DFT results

DFT-PBEsol gives a 5-atom Ni cluster on bare Ti-terminated TiN(111) (lowest-energy isomer identified, without surface reaction) (remark: the same calculation in r2SCAN+rVV10 missed its lab check; includes a change of the slab's own moment; the slab's magnetism may be an artefact) an energy per atom relative to the bulk metal of -0.06 eV, a binding energy per atom against free atoms (positive if bound) of 5.52 eV and an energy to split into adsorbed clusters of 3 and 2 atoms of 0.66 eV.

r2SCAN+rVV10 gives Co_3/Si(100)-p(2×2), clean, asymmetric dimers (lowest-energy isomer identified, without surface reaction) (remark: this method missed its lab check; an atom lies within the surface; rests on an intact structure that is metastable against reacting with the surface; the reference is hcp Co, though this method puts fcc lower) an energy per atom relative to the bulk metal of 0.99 eV.